When a sheet of Ga2SeS is calculated with LDA (remark: without LO-TO splitting), the highest zone-center phonon frequency is 346 cm-1.

We ran LDA on MnZn (Pm-3m) (remark: not the ground state) and found that its density is 8.178 g/cm³, its mean distance to the nearest neighbour is 2.513 Å, its lattice constant a is 2.902 Å and its mean distance from the Zn site to its 8 nearest neighbours is 2.513 Å.

When SnO (tin monoxide) (Pmn2$_1$) is calculated with HSE06, the calculated band gap is 2.1 eV. In experiments on SnO (P4/nmm), the band gap is 0.7 eV.

We ran r2SCAN on NbW$_7$ (P$\bar{4}$m2) and found that its density is 17.45 g/cm³, its mean distance to the nearest neighbour is 2.611 Å, its lattice constant a is 5.088 Å, its lattice constant c is 5.071 Å and its mean distance from the Nb site to its 14 nearest neighbours is 2.955 Å.

When Ba$_2$Ge$_2$MnO$_8$ (P4bm) is calculated with PBE+U, the lattice constant a is 8.741 Å and the lattice constant c is 5.469 Å.

When C$_3$Ge$_4$Si$_4$Sn$_3$ (R3m) is calculated with r2SCAN (remark: doubtful: it includes the strain energy of another functional's geometry), the formation energy is 0.4 eV/atom.

We ran PBEsol on K$_2$PO$_3$F (potassium monofluorophosphate) (Pnma) (+2.4% strain along [100], no Poisson relaxation) (remark: doubtful) and found that its hole mass (harmonic mean over directions) is 3.644 m_e.

We ran PBE on W5Mo2 (I4/mmm) (-1.2% biaxial strain in the (001) plane) and found that its volume is 16 Å³/atom.